Calculated properties

With PBEsol, we obtain for a lone Mo adatom on the In-alloyed Cu(111) surface, with In in 25% of top-layer sites (remark: not checked against measurements; functionals disagree on its spin; the added element's arrangement is assumed) an adatom migration barrier for hopping in the most favourable direction of 0.571 eV and an activation energy for adatom exchange with a surface atom of 0.923 eV. Calculations on a lone Cu adatom on the Mo-alloyed Ru(0001) surface, with Mo in 25% of top-layer sites with RPBE (remark: not checked against measurements; the added element's arrangement is assumed) yield an adatom migration barrier for hopping in the most favourable direction of 0.182 eV. With RPBE, we obtain for a single silver adatom on one pseudomorphic layer of Ag on W(110) (remark: not checked against measurements; the clean slab's structure differs between functionals; the added element's arrangement is assumed) an adatom migration barrier for hopping in the most favourable direction of 0.163 eV.